First-principles data

SnSi4C5 (P3m1) by PBE -> computed minimum direct energy gap 2.452 eV
tetragonal AlAuC2Mn6 (P4/mmm) by PBEsol -> magnetization M 1.04 μB per atom
orthorhombic MoTaW (Fmm2), +3% biaxial (001) strain at constant perpendicular cell length by PBE -> mean nearest-neighbour distance 2.767 angstrom, distance from tungsten to the closest atom in its first coordination shell 2.738 angstrom, maximum first-shell bond length around tungsten 2.884 angstrom
tetragonal Fe6NiPt (P4/mmm) by WC -> average DOS within approximately ±0.2 eV of the Fermi level 0.921 states/eV per atom, spin polarisation near the Fermi level -59.28 %, max. atomic spin moment m_s 2.741 μB